- nickel monoaluminide (space group #221), rearranged configuration of H initially on the Al site: DFT-PBEsol (remark: not checked against measurements; a host atom left its site as it relaxed) ΔE$_{f}$ relative to the most stable H site (Ni-rich limit set by E$_{f}$ = 0 for a native defect) 0.61 eV, ΔE$_{f}$ relative to the most stable H site (Al-rich limit set by E$_{f}$ = 0 for a native defect) 1.94 eV, formation energy above that of the most favorable H site, for chemical potentials at the middle of their allowed range 1.11 eV